DFT results

hexagonal Bi₂TcSc₆ (P6̄2m) by r2SCAN => B_0 73 GPa
rhombohedral TiGa₂Ni₃O₈ (R3̄m) by r2SCAN => first-step weight loss due to O₂ release 3.3 %
SrMg2As2 (P-3m1) by r2SCAN, without spin-orbit coupling, averaged at 300 K, over all directions => ⟨m_h*⟩ 0.64 m0
Zr7WMo8O32 (I-42m) by r2SCAN+U => E_f -2.8 eV per atom
Rb3GaSb2 (Ibam) by r2SCAN+rVV10 => density 3.90 g/cm3, energy above the lowest-energy combination of other phases 24 meV per atom, E_coh 2.37 eV per atom
monoclinic UAgBr₆ (C2) by r2SCAN+rVV10 => E_f -1.2 eV per atom
cubic Ti₁₅MnPb₁₆O₄₈ (Fm3̄m) by r2SCANh => theoretical energy gap 2.5 eV
orthorhombic ScZnAg₂F₇ (Imm2), (110) surface by r2SCAN => surface energy 0.6 J m⁻²
orthorhombic Rh₄ScSi₂ (Pnma), (010) surface by r2SCAN => surface energy 2.0 J m⁻²
tetragonal RuZr₄Te₄ (I4/m), no spin by r2SCAN => theoretical energy gap 0.0 eV
half-Heusler BiCoHf (F4̄3m) by r2SCAN => B_0 136 GPa
cubic In₂AcCa (Fm3̄m) by r2SCAN => elastic shear modulus 17 GPa, elastic modulus 46 GPa
rhombohedral Sc₆O (R3̄), (0001) surface by r2SCAN+rVV10 => surface energy 1.5 J m⁻²
orthorhombic ZnLa₂O₄ (Pnma) by HSE06 => theoretical energy gap 4.4 eV
GdZnGaGe2 (P3m1) by r2SCAN (remark: the magnetic order is undecided) => net spin moment 1.4 μB per atom
monoclinic SbTeSe₃ (P2₁/m) by optB86b-vdW => theoretical energy gap 0.0 eV
Cd2TeS (Cm) by r2SCAN+rVV10 => net spin moment 0.0 μB per atom
orthorhombic ZnBaOTe (Cmcm) by r2SCAN+rVV10 => mean atomic volume 23 Å³/atom
double perovskite lanthanum magnesium titanate by r2SCANh => net spin moment 0.0 μB per atom
Mg2Co5B4 (Fmmm) by r2SCAN => B_0 183 GPa
cubic perovskite barium stannate, (001) surface by r2SCAN+rVV10 => surface energy 1.4 J m⁻²
hexagonal Ta₅Ge₃B (P6₃/mcm), (213̄0) surface by r2SCAN+rVV10 => surface energy 2.4 J m⁻²
Bi6IrO12 (R-3), element: Bi by r2SCAN => V_zz(Bi) -25.54 10²¹ V/m², Bi quadrupolar asymmetry parameter η_Q 0.86, ²⁰⁹Bi quadrupole coupling constant 260.6 MHz, highest nuclear quadrupole resonance frequency of ²⁰⁹Bi 40.7 MHz
triclinic SnTi₇Ca₃₂N₃₂ (P1), (111) surface by r2SCAN => surface energy 1.2 J m⁻²
tetragonal In₂Zn₅S₈ (I4̄m2) by r2SCAN => hydrogenic donor binding energy 34.4 meV, hydrogenic donor radius 22.3 Å, static permittivity ε_s in the screened Coulomb potential of a point charge 9.4
rhombohedral CoCuS₂ (R3m) by r2SCAN+rVV10 => E_f -0.4 eV per atom
Ba2MgTeO6 (Fm-3m) by r2SCAN+rVV10 => net spin moment 0.0 μB per atom
trigonal Al₃Sc₉O₂ (P3̄m1) by PBEsol => mean atomic volume 18 Å³/atom
tetragonal ordered Hf₀.₇₅Ti₀.₂₅O₂ (I4̄2m) by r2SCAN => clamped-ion permittivity ε_∞ computed with the r2SCAN functional 5.00
tetragonal BiZnBaAs (I4/mmm), temperature: 1200 by PET-MAD, by classical dynamics => average linear CTE (300–1200 K, MD with a universal MLIP) 24.7 10⁻⁶/K
SrCa(CO3)2 (Pmc21) by r2SCAN => density 3.34 g/cm3, energy above the lowest-energy combination of other phases 3 meV per atom, E_coh 6.04 eV per atom
monoclinic InB₃O₆ (C2) by r2SCAN => density 3.37 g/cm3, energy above the lowest-energy combination of other phases 43 meV per atom, E_coh 6.17 eV per atom